compound  space group  method  formation energy [eV/atom]
CaLaAuZn  F-43m, #216  SCAN  -0.7